Calculated properties

hybrid DFT (HSE06) run on hexagonal Hf3Ta2Ge3 [P63/mcm], substitutional Pb on the Ge site (Pb(Ge)), on 1 of 12 sublattice sites (remark: doubtful: it includes the strain energy of another functional's geometry) finished: substitutional energy = 2.33 eV
r2SCAN+D3(BJ) run on hexagonal ZrSe2 [P63/mmc], substitutional I on the Se site (I(Se)) (site 2 of 2), on 1 of 24 sublattice sites finished: a-axis lattice constant = 3.739 angstrom, unit cell dimension c = 25.42 angstrom, average nearest-neighbor distance at the 3-coordinate dopant site = 3.011 angstrom, per-atom volume change ΔV/V0 = 1.335 %
hybrid DFT (HSE06) run on CsLiCdO2 [P-1] finished: calculated minimum vertical band gap = 3.004 eV
rVV10 run on α-As2Te3 [C2/m], substitutional Lu on the Te site (Lu(Te)) (site 3 of 3), on 1 of 18 sublattice sites (remark: doubtful) finished: substitutional energy = -1.22 eV